First-principles data

spinel zinc gallate (space group No. 227), neutral zinc vacancy (VZn) by r²SCAN with the RPA's correction → energy of a vacancy of Zn with the RPA's correction 7.96 eV
zinc telluride (ZnTe) (space group No. 216), neutral zinc vacancy (VZn) by r²SCAN with the RPA's correction → energy of a vacancy of Zn with the RPA's correction 2.98 eV